Calculated properties

RPBE gives BeTe (beryllium telluride) (F-43m, No. 216) a lattice parameter a of 5.720 Å. In the lab, BeTe (F-43m) shows a = 5.59 Å (zincblende).

r²SCAN+rVV10 predicts that Li/Nb co-doped rocksalt GaN with 16.7% Li and 16.7% Nb on the cation sites (stress-free, one quasi-random Ga32Li8Nb8N48 cell) (remark: not checked against measurements) has a lattice parameter a of 4.268 Å.

r2SCAN meta-GGA predicts that sphalerite-structure AlN:(Sr,Ti) with 16.7 at.% Sr and 16.7 at.% Ti relative to all cations (stress-free, one quasi-random Al32Sr8Ti8N48 cell) (remark: not checked against measurements) has a lattice parameter a of 4.595 Å.

DFT-LDA predicts that layered hexagonal AlN alloyed with Mg and Hf (16.7% and 16.7% of the cation sublattice, respectively), flat layers imposed (clamped to the wurtzite phase's (0001) plane at +2% biaxial strain, one quasi-random Al32Mg8Hf8N48 cell) (remark: not checked against measurements) has a lattice parameter a of 3.283 Å and a unit-cell parameter c of 4.364 Å.

r²SCAN+rVV10 gives Dy-doped layered hexagonal AlN (25% of cation sites, layers held flat) (stress-free, one quasi-random Al36Dy12N48 cell) (remark: not checked against measurements) a lattice parameter a of 3.453 Å and a unit-cell parameter c of 4.490 Å.

DFT (PBEsol) predicts that In-doped rocksalt Zn0.67Mg0.33O with In on 12.5% of cation sites and charge-compensating cation vacancies on 6.25% (stress-free, one quasi-random Zn23Mg16In6O48 cell) (remark: not checked against measurements) has a lattice parameter a of 4.304 Å.

r²SCAN+rVV10 gives Ga/V co-substituted Pca2₁ HfO2 (Ga on 9.38% of cation sites, V on 9.38% of cation sites) (stress-free, one quasi-random Hf26Ga3V3O64 cell) (remark: not checked against measurements) a lattice parameter a of 5.269 Å, a lattice parameter b of 4.968 Å and a unit-cell parameter c of 5.019 Å.

DFT (PBEsol) predicts that layered hexagonal AlN alloyed with In and La (12.5% and 12.5% of the cation sublattice, respectively), flat layers imposed (stress-free, one quasi-random Al36In6La6N48 cell) (remark: not checked against measurements) has a lattice parameter a of 3.457 Å and a unit-cell parameter c of 4.536 Å.